quartz (SiO2) in P3_221, Os_Si, ground-state structure at each charge state q by r2SCAN (remark: not checked against measurements) → Ω_rel for q = +1 with EF at the valence-band maximum 6.3 Å^3, relaxation volume for q = +1, EF at the CBM 21.2 Å^3
zincblende SiGe in F-43m, Ir_Si, atomically ordered alloy, global-minimum geometry for each charge state q by r2SCAN (remark: not checked against measurements) → Ω_rel for q = +1 with EF at the valence-band maximum 0.1 Å^3, relaxation volume for q = +1, EF at the CBM -2.8 Å^3, rate of change of the formation energy with equibiaxial tensile strain in (001), charge +1, Fermi level at the top of the valence band 0 meV/%, strain coefficient of the formation energy for uniaxial stress along [110], tension positive, charge state q = +1, EF = VBM 0 meV/%
α-quartz GeO2 in P3_121, N_O–V_O pair, minimum-energy geometry along the jump path by r2SCAN (remark: a rival form or path lies close; depends on the cell's size; not checked against measurements) → Ω_rel for q = -1 with EF at the valence-band maximum -9.7 Å^3, relaxation volume for q = -1, EF at the CBM -16.3 Å^3
cubic In2O3, Si_In–O_i pair, ground-state structure at each charge state q by DD-r2SCAN (remark: not checked against measurements) → Ω_rel for q = +1 with EF at the valence-band maximum -3.9 Å^3, relaxation volume for q = +1, EF at the CBM 1.8 Å^3, (dE_f/dε_∥)_min over orientations, (001) biaxial strain, tension positive, q = +1, EF = E_VBM 17 meV/%, maximum dE_f/dε over defect orientations for biaxial tensile strain in the (001) plane, q = +1, EF at the VBM 84 meV/%, rate of change of the formation energy with uniaxial-stress tensile strain along [110], q = +1, Fermi energy at the valence band edge, lowest value over orientations -39 meV/%, upper limit over orientations of the formation energy vs. tensile strain slope, uniaxial stress along [110], charge +1, Fermi energy at the valence band edge 63 meV/%
beta-SiC, N_C–V_C pair, minimum-energy geometry along the jump path by HSE06 (remark: a rival form or path lies close; not checked against measurements) → Ω_rel for q = +1 with EF at the valence-band maximum -5.2 Å^3, relaxation volume for q = +1, EF at the CBM -5.6 Å^3
wurtzite AlN, Re_Al, ground-state structure at each charge state q by DD-r2SCAN (remark: not checked against measurements) → Ω_rel for q = +1 with EF at the valence-band maximum 4.2 Å^3, relaxation volume for q = +1, EF at the CBM 11.2 Å^3, rate of change of the formation energy with equibiaxial tensile strain in (001), charge +1, Fermi level at the top of the valence band -76 meV/%, rate of change of the formation energy with uniaxial-stress tensile strain along [100], q = +1, Fermi energy at the valence band edge, lowest value over orientations -37 meV/%, upper limit over orientations of the formation energy vs. tensile strain slope, uniaxial stress along [100], charge +1, Fermi energy at the valence band edge -16 meV/%
α-MoSi2 in I4/mmm, V_Si by RPBE (remark: not checked against measurements) → relaxation volume -3.2 Å^3, biaxial strain coefficient of the formation energy, (001) plane, tensile strain positive 233 meV/%, strain coefficient of the formation energy for uniaxial stress along [100], tension positive 88 meV/%
B2 RuAl, Al_Ru by r2SCAN (remark: not checked against measurements) → relaxation volume 3.1 Å^3, biaxial strain coefficient of the formation energy, (001) plane, tensile strain positive -46 meV/%, strain coefficient of the formation energy for uniaxial stress along [100], tension positive -16 meV/%